Calculated properties

Sn12Ni4Y (Im-3) / DFT (r2SCAN) / electric field gradient Vzz at Y 0.00 ×10²¹ V/m² / electric field gradient Vzz at Ni 0.76 ×10²¹ V/m² / (Vxx − Vyy)/Vzz at the Ni site 0.00 / magnitude of the Ni quadrupole coupling constant 2.98 MHz / highest Ni NQR frequency 1.49 MHz / electric field gradient Vzz at Sn -13.4 ×10²¹ V/m²
AuPt3Sr2Ge4 (P-4m2) / DFT (r2SCAN) / electric field gradient Vzz at Sr 0.95 ×10²¹ V/m² / (Vxx − Vyy)/Vzz at the Sr site 0.83 / magnitude of the Sr quadrupole coupling constant 6.98 MHz / highest Sr NQR frequency 1.10 MHz
CeAgCs2Cl6 (Fm-3m) / r2SCAN+U / electric field gradient Vzz at Cs 0.00 ×10²¹ V/m² / electric field gradient Vzz at Ag 0.00 ×10²¹ V/m² / electric field gradient Vzz at Ce 0.00 ×10²¹ V/m² / electric field gradient Vzz at Cl 4.47 ×10²¹ V/m² / (Vxx − Vyy)/Vzz at the Cl site 0.00 / magnitude of the Cl quadrupole coupling constant 8.84 MHz
Ba2AtBrF2 (P4mm) / r2SCAN+rVV10 / electric field gradient Vzz at At 5.46 ×10²¹ V/m² / (Vxx − Vyy)/Vzz at the At site 0.00 / electric field gradient Vzz at Br -4.70 ×10²¹ V/m² / (Vxx − Vyy)/Vzz at the Br site 0.00 / magnitude of the Br quadrupole coupling constant 35.1 MHz / highest Br NQR frequency 17.6 MHz